First-principles data

We ran our DFT code (r2SCAN) on Mg- and O-doped GaAs (N_Mg = 10^16.5 cm⁻³, N_O = 10^15 cm⁻³, T$_{growth}$ = 800 °C, anion share = 0.05) (remark: an upper limit) and found that its decimal logarithm of the solubility in atoms per cubic centimetre is 10.00.
When CuGaO2, doped with 10^18.5 cm⁻³ Mg, grown at 1100 °C with anion share 1 and copper share 1 is calculated with our DFT code (r2SCAN), the decimal logarithm of the solubility in atoms per cubic centimetre is 21.49.
We ran our DFT code (r2SCAN) on 10^19.6 cm⁻³ Zn-doped GaAs from growth at 1000 °C and anion share 0.6 and found that its decimal logarithm of the solubility in atoms per cubic centimetre is 20.79 and its dopant chemical potential relative to saturation is -0.730 eV.
When Cd-doped (10^18.43 cm⁻³) GaAs alloyed with 50% GaSb and grown at 500 °C with an anion share of 0.06 is calculated with HSE (33% exact exchange) defect and phase energies with PBEsol corrections in mass action, the decimal logarithm of the solubility in atoms per cubic centimetre is 17.78 and the dopant chemical potential relative to saturation is 0.202 eV.
We ran VASP (PBEsol with hybrid band edges) on CuGaSe$_2$ (dopant: Mg, doping density: 10^18.5/cm³, growth: 950 °C at anion share 1 and Cu share 0.7) (remark: a lower limit) and found that its decimal logarithm of the solubility in atoms per cubic centimetre is 21.50.
We ran VASP (PBEsol with hybrid band edges) on AlP, doped with 10^18.5 cm⁻³ Zn, grown at 1000 °C with anion share 1 and found that its decimal logarithm of the solubility in atoms per cubic centimetre is 18.92 and its dopant chemical potential relative to saturation is -0.166 eV.
When ZnSe with 11% ZnTe, doped with 10^17.3 cm⁻³ As, grown at 800 °C with anion share 0.5 is calculated with HSE (33% exact exchange) defect and phase energies in mass action, the decimal logarithm of the solubility in atoms per cubic centimetre is 16.66 and the dopant chemical potential relative to saturation is 0.213 eV.
When CuInSe$_2$ (dopant: Mg, doping density: 10^18/cm³, growth: 600 °C at anion share 1 and Cu share 1) is calculated with our DFT code (r2SCAN), the decimal logarithm of the solubility in atoms per cubic centimetre is 21.09 and the dopant chemical potential relative to saturation is -0.537 eV.
When Zn-doped (10^20.7 cm⁻³) GaAs alloyed with 25% GaP and grown at 1000 °C with an anion share of 0 is calculated with VASP (PBEsol), the decimal logarithm of the solubility in atoms per cubic centimetre is 20.25.
When 10^17.3 cm⁻³ Cd-doped GaSe from growth at 800 °C and anion share 1 is calculated with HSE06 defect and phase energies in mass action, the decimal logarithm of the solubility in atoms per cubic centimetre is 16.98 and the dopant chemical potential relative to saturation is 0.125 eV.
When GaSb doped to 10^20.56 cm⁻³ with zinc, grown at 700 °C in 10^−3 bar of hydrogen with the anion chemical potential a fraction 0.6 of the way from the anion-poor to the anion-rich limit, and subsequently annealed at 350 °C is calculated with HSE (33% exact exchange) defect energies in mass action, the decimal logarithm of the solubility in atoms per cubic centimetre is 20.54.
We ran HSE (33% exact exchange) defect energies in mass action on CuBr with 35% CuI, doped with 10^17.5 cm⁻³ Li, grown at 220 °C with anion share 1 and found that its decimal logarithm of the solubility in atoms per cubic centimetre is 21.20 and its dopant chemical potential relative to saturation is -0.362 eV.
We ran VASP (PBEsol with hybrid band edges) on lithium-doped ZnTe containing 8 mol% MgTe, with a dopant concentration of 10^17.65 cm⁻³, after growth in 10^−2.5 bar of hydrogen at 925 °C and anion share 1 followed by annealing at 900 °C and found that its decimal logarithm of the solubility in atoms per cubic centimetre is 20.98 and its dopant chemical potential relative to saturation is -0.770 eV.
When Li-doped (10^19 cm⁻³) CuInSe$_2$ alloyed with 30% CuGaSe$_2$ and grown at 650 °C with an anion share of 1 and a Cu share of 0.75 is calculated with HSE with 33% exact exchange (remark: a lower limit), the decimal logarithm of the solubility in atoms per cubic centimetre is 21.50.
We ran VASP (PBEsol with hybrid band edges) on 10^20.7 cm⁻³ Li-doped Cu$_2$O from growth at 1100 °C and anion share 0.75 and found that its decimal logarithm of the solubility in atoms per cubic centimetre is 21.24.
We ran HSE06 defect energies in mass action on InSe with 20% GaSe, doped with 10^17.6 cm⁻³ Cd, grown at 650 °C with anion share 0.72 and found that its decimal logarithm of the solubility in atoms per cubic centimetre is 17.31 and its dopant chemical potential relative to saturation is 0.0890 eV.